At the r2SCAN+rVV10 level, an m-Hf₀.₅Zr₀.₅O₂ (010) slab in vacuum (P21/c, 6 cation layers) (Hf and Zr in alternate planes, with 2 NH3 taken up on each face per 27 Å² cell) (remark: not checked against measurements; sensitive to the arrangement of H) shows a cation interlayer distance d_1,2, counted from the higher-vacuum-level face of 2.605 angstrom, a cation interlayer distance d_2,3, counted from the higher-vacuum-level face of 2.611 angstrom, a cation interlayer distance d_3,4, counted from the higher-vacuum-level face of 2.601 angstrom, a cation interlayer distance d_4,5, counted from the higher-vacuum-level face of 2.609 angstrom and a cation interlayer distance d_5,6, counted from the higher-vacuum-level face of 2.605 angstrom.

According to r2SCAN+rVV10, a free-standing (011) film of 8 cation layers cut from polar orthorhombic (Pca21) ZrO2 (polar axis c, with 1 × (OH⁻ added on the positive face and H⁺ added on the negative face) per 38 Å² cell) (remark: not checked against measurements) has a distance between cation planes 1 and 2, counting from the positively polarised side of 1.390 angstrom, a distance between cation planes 2 and 3, counting from the positively polarised side of 1.993 angstrom, a distance between cation planes 3 and 4, counting from the positively polarised side of 1.733 angstrom, a distance between cation planes 4 and 5, counting from the positively polarised side of 1.845 angstrom, a distance between cation planes 5 and 6, counting from the positively polarised side of 1.749 angstrom and a distance between cation planes 6 and 7, counting from the positively polarised side of 1.883 angstrom.

At the r2SCAN+rVV10 level, a freestanding (011)-oriented HfO₂ thin film 4 cation layers thick, cut from the ferroelectric orthorhombic Pca2_1 phase (polar axis c, with 1 × (F⁻ added on the positive face and O replaced by F on the negative face) per 37 Å² cell) (remark: not checked against measurements) shows a distance between cation planes 1 and 2, counting from the positively polarised side of 1.351 angstrom, a distance between cation planes 2 and 3, counting from the positively polarised side of 2.040 angstrom and a distance between cation planes 3 and 4, counting from the positively polarised side of 1.548 angstrom.